Task: estimate the r²SCAN result for an O vacancy with added SH near the a-SiO2/a-InGaZnO4 interface (0.8 Å into the amorphous InGaZnO4 from interface 1) (remark: one site in one model; one charge is only metastable; the glass itself may hold the carrier; the passivant doesn't stay bonded at the defect; includes a wider rearrangement of the stack; an unsure charge correction; the same calculation in HSE06 missed its lab check).
Answer: thermodynamic transition level ε(+5/+4) relative to the valence band maximum of amorphous InGaZnO4 1.89 eV

Task: estimate the r²SCAN result for oxygen-vacancy–nitrogen complex near the interface of an amorphous Al2O3 film on amorphous InGaZnO4 (1.6 Å into the amorphous InGaZnO4 from interface 2) (remark: one site in one model; the glass itself may hold the carrier; includes a wider rearrangement of the stack; an unsure charge correction; the same calculation in HSE06 missed its lab check).
Answer: thermodynamic transition level ε(+5/+4) relative to the valence band maximum of amorphous InGaZnO4 1.10 eV and thermodynamic transition level ε(+4/-1) relative to the valence band maximum of amorphous InGaZnO4 1.19 eV

Task: estimate the TASK result for substitutional C on an O site near the amorphous HfO2/amorphous InGaZnO4 interface (3.1 Å into the amorphous InGaZnO4 from interface 1) (remark: one site in one model; one charge is only metastable; the glass itself may hold the carrier; includes a wider rearrangement of the stack; its depth differs with its charge; the same calculation in HSE06 missed its lab check).
Answer: thermodynamic transition level ε(+2/+1) relative to the valence band maximum of amorphous InGaZnO4 3.31 eV and thermodynamic transition level ε(+2/-2) relative to the valence band maximum of amorphous InGaZnO4 2.61 eV